orthorhombic CuNi (100) [Pnma, no. 62], 10.5 Å film
functional: DFT (PBEsol)
surface energy per unit area: 2.30 J m⁻²

trigonal Zn3S2Se (11-20) [P3m1, no. 156], 7.7 Å film
functional: PBEsol+D3(BJ)
valence band maximum below the vacuum level: 5.94 eV

orthorhombic Cd4PbTe5 (100) [Imm2, no. 44], 4.6 Å film
functional: DFT (r2SCAN)
conduction band minimum below the vacuum level: 3.35 eV

cubic Co4Nb4SiGe3 [P-43m, no. 215]
functional: DFT (r2SCAN)
remark: doubtful
hole effective mass (harmonic mean over directions): 0.578 m₀

monoclinic Al5As3Sb2 (010) [Cm, no. 8], 4.2 Å film
functional: hybrid DFT (HSE06)
theoretical band gap: 2.32 eV

bixbyite In2O3 [Ia-3], Re substituting for In (site 1 of 2), 1 in 16
functional: DFT (LDA)
remark: doubtful: the moment doesn't fit the electron count, so bands are partly filled on this k-mesh
net spin magnetic moment per cell: 2.963 μ_B
maximum spin magnetic moment on a single atom: 2.069 μ_B

tetragonal Nb2ZrHfSi2 [I4mm, no. 107]
functional: hybrid DFT (HSE06)
DOS within ~0.4 eV of EF: 0.396 states/eV per atom

hexagonal Ba2Zn2GeSn [P-6m2, no. 187]
functional: SOGGA
DOS within ~0.4 eV of EF: 0.409 states/eV per atom